crystal, space group, system, theory, remark, result
ScHf5N6, "C2/m, #12", P_i center, r2SCAN meta-GGA, with one N atom pushed out of its site, binding energy for single-P insertion -5.97 eV; ΔV on adding one P atom 21.2 Å³
cubic cadmium sulphide, "F-43m, #216", P_i center, r2SCAN meta-GGA, -, binding energy for single-P insertion -2.80 eV; ΔV on adding one P atom 27.0 Å³; net spin moment change of the simulation cell after inserting one phosphorus atom 1 Bohr magnetons
gadolinium aluminum garnet (GdAG), -, P_i center, r2SCAN meta-GGA, with the framework broken, binding energy for single-P insertion -7.79 eV
Ni5Pt7, "C2/m, #12", P_i center, r2SCAN meta-GGA, -, binding energy for single-P insertion -0.08 eV; ΔV on adding one P atom 14.3 Å³; net spin moment change of the simulation cell after inserting one phosphorus atom -2.92 Bohr magnetons
Mo2Si, "I4/mcm, #140", P_i center, r2SCAN meta-GGA, -, binding energy for single-P insertion -2.69 eV; ΔV on adding one P atom 17.7 Å³; net spin moment change of the simulation cell after inserting one phosphorus atom 0.00 Bohr magnetons
Zn4Te3Se, P-43m, interstitial P, r²SCAN+rVV10, -, binding energy for single-P insertion -2.45 eV; ΔV on adding one P atom 29.0 Å³; net spin moment change of the simulation cell after inserting one phosphorus atom 1 Bohr magnetons
Ta6S, "P-1, #2", P_i center, r2SCAN meta-GGA, -, binding energy for single-P insertion 0.98 eV; ΔV on adding one P atom 14.3 Å³; net spin moment change of the simulation cell after inserting one phosphorus atom 0.00 Bohr magnetons
Fe7Ni2, "P-3m1, #164", P_i center, r2SCAN meta-GGA, with the framework broken, binding energy for single-P insertion -2.06 eV
Sc8CN3, "R-3m, #166", P_i center, r2SCAN meta-GGA, -, binding energy for single-P insertion 2.77 eV; ΔV on adding one P atom 16.9 Å³; net spin moment change of the simulation cell after inserting one phosphorus atom 0.00 Bohr magnetons
inverse spinel magnesium gallate, "Imma, #74", P_i center, r2SCAN meta-GGA, "may include the filling of a band, with the framework broken", binding energy for single-P insertion -6.13 eV
Sc4HfN5, Immm, interstitial P, r2SCAN meta-GGA, with one N atom pushed out of its site, binding energy for single-P insertion -6.47 eV; ΔV on adding one P atom 23.2 Å³
Ta2Al4C5, R-3m, interstitial P, r2SCAN meta-GGA, -, binding energy for single-P insertion -2.68 eV; ΔV on adding one P atom 10.1 Å³; net spin moment change of the simulation cell after inserting one phosphorus atom 0.00 Bohr magnetons
Ti4N3, R-3m, interstitial P, r2SCAN meta-GGA, -, binding energy for single-P insertion -0.10 eV; ΔV on adding one P atom 15.5 Å³; net spin moment change of the simulation cell after inserting one phosphorus atom 0.00 Bohr magnetons
Hf3Zr6O, Cmc21, interstitial P, r2SCAN meta-GGA, -, binding energy for single-P insertion 1.94 eV; ΔV on adding one P atom 19.7 Å³; net spin moment change of the simulation cell after inserting one phosphorus atom 0.00 Bohr magnetons
MgHgSeS, "R3m, #160", P_i center, r²SCAN+rVV10, -, binding energy for single-P insertion -2.31 eV; ΔV on adding one P atom 21.2 Å³; net spin moment change of the simulation cell after inserting one phosphorus atom 1 Bohr magnetons
monoclinic tridymite (SiO2), Cc, interstitial P, r2SCAN meta-GGA, with the framework broken, binding energy for single-P insertion -3.25 eV
Zr3GeN2, "P6_3/mmc, #194", P_i center, r2SCAN meta-GGA, with the framework broken, binding energy for single-P insertion -0.80 eV
Zn5Te4Se, "P3m1, #156", P_i center, r²SCAN+rVV10, -, binding energy for single-P insertion -2.38 eV; ΔV on adding one P atom 23.0 Å³; net spin moment change of the simulation cell after inserting one phosphorus atom 1 Bohr magnetons
zircon-type YAsO4, I41/amd, interstitial P, r2SCAN meta-GGA, with the framework broken, binding energy for single-P insertion -2.44 eV
akimotoite (magnesium metasilicate), "R-3, #148", P_i center, r2SCAN meta-GGA, with the framework broken, binding energy for single-P insertion -8.98 eV
Pt2Te, "P6_3/mmc, #194", P_i center, r2SCAN meta-GGA, -, binding energy for single-P insertion -0.28 eV; ΔV on adding one P atom 17.2 Å³; net spin moment change of the simulation cell after inserting one phosphorus atom 0.00 Bohr magnetons
Ti5Al2C3, "R-3m, #166", P_i center, r2SCAN meta-GGA, -, binding energy for single-P insertion 0.39 eV; ΔV on adding one P atom 3.8 Å³; net spin moment change of the simulation cell after inserting one phosphorus atom 0.00 Bohr magnetons
Ni5Si2, "Cccm, #66", P_i center, r2SCAN meta-GGA, "with one Si atom pushed out of its site, with the framework broken", binding energy for single-P insertion -0.24 eV
ScHf4N5, "R-3m, #166", P_i center, r2SCAN meta-GGA, with one N atom pushed out of its site, binding energy for single-P insertion -5.69 eV; ΔV on adding one P atom 21.4 Å³